GGA-PBEsol gives neutral N at an interstitial site in tetragonal BaGaSbF in P4/nmm (32 atoms per supercell) (remark: doubtful) an electronic density of states near the Fermi level (within about 0.4 eV) of 0.172 states/eV per atom.
GGA-PBEsol gives tetragonal TiTa₂Si₂ in P4/mbm an electronic density of states near the Fermi level (within about 0.2 eV) of 0.289 states/eV per atom, a shear modulus (VRH average) of 136.2 GPa, a Young's modulus (Voigt–Reuss–Hill average) of 334.5 GPa, a C11 of 381.2 GPa, a C12 of 103.0 GPa and a C13 of 135.3 GPa.
SOGGA predicts that Co incorporated on the Mo sublattice in tetragonal strontium molybdate (1/8 substitution) has a theoretical largest E_g near the Fermi energy of 1.433 eV and a theoretical electronic gap between occupied and empty levels of 0.000 eV.
BEEF-vdW predicts that a neutral Al-on-Pt antisite (site 1 of 2) in Pt3Cu2Al10 in C2/m (45-atom cell, from the pure elements) (remark: doubtful: it includes the strain energy of another functional's geometry) has a formation energy E_f of 2.8 eV.
r²SCAN+rVV10 gives a neutral Mo vacancy in MoNi7 in Fm-3m (32-atom cell) an electronic density of states near the Fermi level (within about 0.4 eV) of 1.083 states/eV per atom, a spin polarisation near the Fermi level of -51.43 %, a total spin moment m_s of the cell of 12.06 μ_B and a maximum site-projected spin moment of 0.965 μ_B.
GGA-PBEsol predicts that the (010) surface of La2PdNiCu in P21/m (4.1 Å film) has an electronic density of states near the Fermi level (within about 0.2 eV) of 0.891 states/eV per atom.
GGA-PBEsol predicts that the (001) face of cubic V₄AlSe₈ in F-43m (slab thickness = 5.0 Å) has a maximum site-projected spin moment of 0.708 μ_B.
optPBE-vdW gives the (100) face of tetragonal ordered In₀.₈Al₀.₂P₀.₈As₀.₂ in I-4m2 (slab thickness = 4.1 Å) an ionization potential of 5.3 eV.
r2SCAN meta-GGA gives a neutral Ca self-interstitial in tetragonal Ca₂Ir₄ZnP₃ in P-4m2 (30 atoms per supercell, pure elements as reference) (remark: doubtful) a formation energy E_f of 3.9 eV.
rSCAN gives tetragonal CoIrPt₂Si₂ in P-4m2 (remark: doubtful: it includes the strain energy of another functional's geometry) an alloy formation enthalpy from the P4/nmm parent compounds CoPtSi and IrPtSi of -4.204 meV atom⁻¹.
HISS predicts that the (101) face of tetragonal Zr₃RuFe₂ in P4/mmm (slab thickness = 12.0 Å) has a net magnetic moment μ of 0.5 μB/atom.
GGA-PBEsol gives monoclinic Ag₇Cu₂ in C2/m a compression modulus of 126 GPa.